Computed values

Compound, System, Functional, Remark, Result
bare monoclinic ZrO2(001) slab, "etch step *Zr + *OH + HCl(g) → *Zr-Cl + H2O(g) (HCl turning OH into H2O; once the site has reacted with 1 HCl), computational cell spanning 1.07 nm² in the surface plane", HSE06-D3(BJ)//r²SCAN+rVV10, "not checked against measurements; includes a rearrangement after desorption; the reference surface relaxed to a lower form; the surface is metastable, as it has a lower form", E_des of the gaseous product 0.06 eV
"OH-covered SiO2 (0001) surface (α-quartz model) with 9.7 silanediol-type hydroxyls per nm², counted as OH", "etch step (*O)2SiF2 + HF(g) + NH3(g) → (*O)SiF3 + *OH + NH3(g) (HF breaking the Si-O back bond, with NH3 as the proton's relay), simulation cell with a 1.44 nm² cross-section parallel to the surface", r²SCAN+rVV10, not checked against measurements; a better way to the gas may need less, energy change on desorption of the gaseous product 0.66 eV
bare (001) face of beta-phase Mo2N, "etch step *NH2 + *NH → *N + NH3(g) (NH3 forming from NH2 and a neighbouring NH; once the site has reacted with 3 HCl), simulation cell with a 1.44 nm² cross-section parallel to the surface", rev-vdW-DF2//r²SCAN+rVV10, "not checked against measurements; its electronic state is in doubt; r2SCAN+rVV10's magnetism here may be an artefact; the surface is metastable, as it has a lower form", energy change on desorption of the gaseous product 1.45 eV
"GeO2(110) (rutile, P4_2/mnm, clean surface)", "etch step *OH + *OH → *O + H2O(g) (H2O forming from OH and a neighbouring OH; once the site has reacted with 2 HF), computational cell spanning 1.07 nm² in the surface plane", rev-vdW-DF2//r²SCAN+rVV10, not checked against measurements; a better way to the gas may need less; sensitive to the slab's thickness, E_des of the gaseous product 1.79 eV